HF-induced Si-Si cleavage of the SiGe model cluster SiH2(OH)-Si(GeH3)3 in water, 3 further explicit waters, etchant at 1 mol/L, associative path by r²SCAN-D4/SMD//B3LYP-D4 (remark: this method missed its lab check) -> Gibbs energy of the reactant complex relative to the separated reactants (25 °C) 17.6 kJ/mol, Gibbs energy of the first transition state relative to the separated reactants (Si-F forms and 2 H transfers, 25 °C) 51.3 kJ/mol, Gibbs energy of the first intermediate relative to the separated reactants (adduct, 25 °C) 44.4 kJ/mol, Gibbs energy of the second transition state relative to the separated reactants (Si-Si breaks, 25 °C) 65.2 kJ/mol, Gibbs energy of the second intermediate relative to the separated reactants (with the bond broken and a new group on the center, 25 °C) 49.7 kJ/mol, Gibbs energy of the third transition state relative to the separated reactants (2 H transfers, 25 °C) 41.4 kJ/mol
pristine iridium (111) substrate, surface Ir atom (bonded to 9 Ir, and to N of the adsorbate; 0.1 Å above the adsorbate-free surface's top heavy atom; one of 2 alike) beside intact adsorbed N2H4, coverage 0.98 per nm² by RPBE ΔSCF on r²SCAN+rVV10 geometries -> core-level Ir 4f7/2 binding energy (from the Fermi level, calibrated to one measured line) 60.71 eV, core-level Ir 4f7/2 binding-energy shift (relative to the substrate's own line) -0.10 eV
the reaction Ti(CH3CH(CH3)O)3(NH)* → Ti(CH3CH(CH3)O)3N* + H* on N/Ti-terminated TiN(100) by r²SCAN+rVV10//rev-vdW-DF2 (remark: this method puts whole depositions too far uphill) -> reaction energy (each species adsorbed separately) 0.84 eV
HCHO adsorbate on Ru(10-15) by optB88-vdW//rev-vdW-DF2 (remark: the same calculation in rev-vdW-DF2 missed its lab check on binding energies) -> harmonic free energy of adsorption at 10 Pa (200 °C) -0.55 eV, harmonic free energy of adsorption at 10 Pa (300 °C) -0.31 eV, harmonic free energy of adsorption at 10 Pa (400 °C) -0.06 eV
regular network O atom close to the interface of amorphous Al2O3 on amorphous InGaZnO4, 5.1 Å into the amorphous Al2O3 from interface 1, total charge +1, reaction: O-H → H on another O, sought towards the channel's middle by r²SCAN + harmonic transition-state theory (remark: one path at one site in one model; only H's modes are counted; no tunnelling; not checked against measurements) -> kinetic isotope effect on the forward rate, hydrogen over deuterium (at 125 °C) 3.2, kinetic isotope effect on the forward rate, hydrogen over deuterium (at 400 °C) 2.2, kinetic isotope effect on the reverse rate, hydrogen over deuterium (at 125 °C) 2.7, kinetic isotope effect on the reverse rate, hydrogen over deuterium (at 400 °C) 1.9
HF adsorbed on Si(100)-(2×1), with one H on each dimer atom, coverage 0.85 per nm², intact by RPA@PBEsol//r²SCAN+rVV10 (remark: not checked against measurements) -> adsorption energy (negative if bound) -0.10 eV
θ-Al2O3 in C2/m, vacancy on the Al sublattice adjacent to a N substitutional on O, in its lowest form at each charge by r2SCAN meta-GGA (remark: the supercell may bias an open shell's anisotropy; not checked against measurements) -> slope of the formation energy with tensile biaxial strain in the (001) plane (charge +1, Fermi level at the valence band top) 104 meV/%, slope of the formation energy with tensile strain under uniaxial stress along [100] (charge +1, Fermi level at the valence band top) 43 meV/%
gas-phase reaction InCl2(OEt) → InCl2(OH) + C2H4 by ωB97M-V//PBE0-D3(BJ) (remark: not checked against measurements) -> reaction enthalpy at 298 K 53.4 kJ/mol, Gibbs energy of reaction at 298 K and 1 bar 7 kJ/mol, Gibbs energy of reaction at 500 K and 1 bar -28 kJ/mol, Gibbs energy of reaction at 700 K and 1 bar -62 kJ/mol
O-site N dopant in amorphous InGaZnO (In/Ga/Zn = 10/1/1), at an O site originally bonded to In at 2.11 Å, In at 2.18 Å, In at 2.20 Å, In at 2.44 Å by HSE06 (relaxed in HSE06) (remark: a learned potential made the glass; not checked against measurements, and a related check on crystals missed; one site in one model) -> effective correlation energy U -0.54 eV
a-InZnO (In:Zn = 5:1), O atom (bonded to 4 In at 2.15 to 2.26 Å), defect-free, quenched sample 2 by HSE06 on r²SCAN geometries (remark: such values missed their lab check; a learned potential made the glass; the sign means little, as η is near 1) -> quadrupole coupling C_Q of ¹⁷O -1.84 MHz
unsupported r-HfO2(111) film (R3, 5 cation layers), indexed on a 5.1 × 5.1 × 5.1 Å cell, 1×2 cell, with 1 × (O²⁻ added on the positive face and O²⁻ taken off on the negative face) per 88 Å² cell, faces named by its polarization as cut by r²SCAN+rVV10 (remark: not checked against measurements; the film left that phase as it relaxed, and what it became depends on the search) -> mean cation Bader charge in cation layer 1 (counted from the polarization's positive face) 2.63 e, mean cation Bader charge in cation layer 2 (counted from the polarization's positive face) 2.66 e, mean cation Bader charge in cation layer 3 (counted from the polarization's positive face) 2.66 e, mean cation Bader charge in cation layer 4 (counted from the polarization's positive face) 2.66 e, mean cation Bader charge in cation layer 5 (counted from the polarization's positive face) 2.63 e
dissociative (e,2e) reaction of gas-phase SeBr leading to Br⁺ and atomic Se by PBE0-D3(BJ)//ωB97X-D3(BJ) (remark: not checked against measurements) -> thermochemical threshold energy at 0 K 14.20 eV
cubic Nb in Im-3m, hop of a single Ti impurity into an adjacent Nb vacancy, 2.86 Å jump with fractional vector 0.5, 0.5, 0.5 by RPBE (remark: not checked against measurements) -> energy barrier 0.52 eV
gas-phase dissociation NEt3⁺ → CH3CHN(CH2CH3)2 + H⁺, parent molecule: triethylamine by ωB97M-V//ωB97X-D3(BJ) (remark: not checked against measurements) -> dissociation energy at 0 K 9.89 eV
the aqueous oxidation of the Ge-Ge bond of Ge(SiH3)2(OH)-GeH3 (a cluster model of SiGe) by H2O2, 3 further explicit waters, etchant at 1 mol/L, one-step oxidation by ωB97M-V/SMD//B3LYP-D4 (remark: this method missed its lab check; B3LYP-D4 and ωB97M-V disagree, so the saddle may be misplaced; probably too high, as this functional overestimates saddles with a long O-O bond; ωB97M-V's barriers for Ge and SiGe are far above those from measured etch rates) -> gas-phase electronic part of the Gibbs energy barrier at 25 °C 40.2 kJ/mol, continuum solvation part of the Gibbs energy barrier at 25 °C 67.2 kJ/mol, zero-point part of the Gibbs energy barrier at 25 °C 0.5 kJ/mol, thermal enthalpy part of the Gibbs energy barrier at 25 °C -1.0 kJ/mol, entropic (-TΔS) part of the Gibbs energy barrier at 25 °C 56.6 kJ/mol
amorphous WO3 with an OH density of 4.1 nm⁻², as a model of native W oxide, reaction O-[C3H9Si]* + MoCl5 → O-MoCl4* + [C3H9Si]Cl at a full inhibitor layer of (dimethylamino)trimethylsilane (bound by SiMe3(NMe2) + H* → SiC3H9* + C2H7N; 2.7 per nm²), 1.46 nm² cell, gas at 10 Pa by transition-state theory on optB88-vdW//r²SCAN+rVV10 (remark: not checked against measurements; a surface atom is drawn up, over an unknown barrier; an unconfirmed saddle; one patch of a glass that a learned potential made; with estimated vibrations) -> log10 of the rate constant of the reaction from the adsorbed state in s⁻¹ (400 °C) -5.5
the aqueous reaction HF + GeHF2(SiH3) → GeHF3 + SiH4, undissociated molecules at 1 mol/L in pure water, no explicit solvent by PBE0-D3(BJ)/SMD//B3LYP-D4 (remark: checked against only a few measurements; the continuum hydrates HF too weakly) -> Gibbs energy of reaction at 25 °C -32.7 kJ/mol
amorphous InGaZnO4 (cooled at 3 K/ps), O atom (bonded to 1 In, 1 Ga and 2 Zn at 1.82 to 2.31 Å), defect-free, quenched sample 5 by r²SCAN with semicore states (remark: such values missed their lab check; a learned potential made the glass) -> quadrupole coupling C_Q of ¹⁷O 3.34 MHz
pristine rhodium (111) substrate, N atom (bonded to 2 C and Si, and to Rh of the surface) of intact adsorbed SiMe3(NMe2), coverage 1.01 per nm² by r²SCAN on r²SCAN+rVV10 geometries -> Bader charge of N (ground state) -1.38 e, Bader charge of N (with the core hole, counting its charge) -1.28 e, adsorbate's gain of Bader electrons with the core hole (which overstates the charge transfer) 0.47
SbCl4(H2O)⁻ (aq), distorted square pyramidal, singlet by B3LYP-D4/C-PCM with no outer waters -> shortest bond length from Sb to Cl 2.447 Å, longest bond length from Sb to Cl 2.661 Å, bond length from Sb to water 2.708 Å
TiO2 with an amorphous structure, one Ne atom, at one cell's lowest site, centred 2.58 Å from the nearest atom of the undisturbed glass, closest contact Ne to O 2.65 Å by PBE0-D3(BJ) on r²SCAN+rVV10 geometries (remark: not checked against measurements; a learned potential made the glass) -> solution energy (from the free gas, negative if bound) 0.08 eV
gaseous Ti(CH2SiMe3)Cl3⁻, doublet, anion of: trichloro(trimethylsilylmethyl)titanium by ωB97X-D3(BJ) -> lowest Hirshfeld spin population on one Cl atom 0.02, highest Hirshfeld spin population on one Cl atom 0.03
H/Si(001)-(2×1), reaction Si3H8(g) + H* → SiH3* + Si2H6(g) (exchange with a surface group; the molecule's Si atom gives one of its own H atoms to the leaving group, and takes the surface's) at a surface Ge atom next to Si, 2.36 nm² cell by ωB97M-V//r²SCAN+rVV10 (remark: not checked against measurements) -> activation barrier (from the adsorbed state) 1.84 eV, transition-state energy (relative to the separated reactants) 1.27 eV, reverse barrier (from the adsorbed products) 2.14 eV, overall barrier (largest rise from any state to a later one, desorption included) 1.84 eV
AlN(10-10), with one NH2 on each top Al and one H on each top N, after replacing 2.2 NH2 per nm² by F, 0.93 nm² cell by HSE06//r²SCAN+rVV10 -> highest occupied level of the slab's upper half (relative to vacuum) -6.51 eV, lowest unoccupied level of the slab's upper half (relative to vacuum) -1.21 eV
gaseous HfCl(OH)3⁺, doublet, cation of: chlorotrihydroxohafnium by ωB97X-D3(BJ) -> Hirshfeld charge on the Hf atom 1.07 e, Hirshfeld charge on the Cl atom 0.11 e, least positive Hirshfeld charge on one hydroxo ligand -0.11 e, most positive Hirshfeld charge on one hydroxo ligand 0.03 e, Hirshfeld spin population on the Hf atom -0.01, Hirshfeld spin population on the Cl atom 0.56
amorphous mixed oxide of indium, gallium and zinc in the atomic proportions 2:1:1, random atom, defect-free by LAK ΔSCF on r²SCAN geometries (remark: not checked against measurements; a learned potential made the glass) -> core-level O 1s binding-energy shift (relative to its element's mean in the defect-free film, mean over 56 sites) -0.03 eV, core-level O 1s binding-energy shift (relative to its element's mean in the defect-free film, lowest of 56 sites) -0.77 eV, core-level O 1s binding-energy shift (relative to its element's mean in the defect-free film, highest of 56 sites) 0.52 eV, scatter (1σ) of the core-level O 1s binding-energy shift (over 56 sites) 0.34 eV, core-level O 1s binding-energy shift (relative to its element's mean in the defect-free film, mean over the 7 sites where it's bonded to 2 In and 1 Ga) -0.19 eV, core-level O 1s binding-energy shift (relative to its element's mean in the defect-free film, mean over the 8 sites where it's bonded to 2 In, 1 Ga and 1 Zn) 0.06 eV
beta-Si3N4, Ti substitutional on Si adjacent to a C substitutional on Si, charge 0, Cs symmetry by r2SCAN meta-GGA -> mean distance from C to 2 N neighbours (for the defect's C) 1.496 Å, net spin moment 0 μB
aqueous-phase HF attack that cleaves the Al–O bond of the Al-silicate model cluster Al(OH)2(H2O)-OSi(OH)3, 3 further explicit waters, etchant at 1 mol/L, a path on which the metal first binds the new group by ωB97M-V/SMD//B3LYP-D4 (remark: this method missed its lab check; the change with temperature is unreliable; the metal has fewer neighbors than in many solids, so may react far more easily than its film; the metal may hold too few waters; ωB97M-V's barriers on metals are below measured ones; forms with a further bridge, which can be much lower, were left out) -> Gibbs energy barrier at 80 °C (largest rise from the reactants or any minimum reached first) 42.6 kJ/mol, log10 of the Eyring rate per bond in s⁻¹ (80 °C, 1 mol/L of etchant) 6.6
gas-phase electron-impact dissociative ionization e + SnF4(PH3) → SnF4⁺ + PH3 + 2e by ωB97M-V//ωB97X-D3(BJ) (remark: not checked against measurements) -> thermochemical threshold energy at 0 K 14.55 eV
quartz (SiO2) in P3221, F interstitial adjacent to a C substitutional on O, charge +1 by r2SCAN meta-GGA (remark: such values missed their lab check) -> initial-state O 1s binding-energy shift from the perfect crystal (one atom 3.1 Å from the defect's centre, the highest in value of 3 sorts there) 1.37 eV, initial-state O 1s binding-energy shift from the perfect crystal (one atom 3.2 Å from the defect's centre) 1.39 eV, initial-state O 1s binding-energy shift from the perfect crystal (one atom 3.4 Å from the defect's centre) 1.27 eV
interstitial H in a stack of orthorhombic Hf0.5Zr0.5O2 between W(001) electrodes, 8.1 Å from the electrode's outer plane at interface 1, in the orthorhombic Hf0.5Zr0.5O2, 7.5×10¹³ per cm² by LAK (remark: one site in one model) -> charge state at the electrode's Fermi level -1 e, number of Bader electrons that the electrode gains from the defect -0.23, Bader charge of the H atom -0.57 e
the gas-phase dissociation Co(SiH3)(CO) → Co(SiH3) + CO by ωB97M-V//ωB97X-D3(BJ) (remark: not checked against measurements) -> bond dissociation energy at 0 K 1.13 eV